## the gas-phase dissociative electron attachment e⁻ + Mo(EtCp)(CO)(NO) → Mo(CO)(NO)⁻ + EtCp
r²SCAN-D4//ωB97X-D3(BJ) results
remark: not checked against measurements
thermodynamic threshold (T = 0 K): 3.05 eV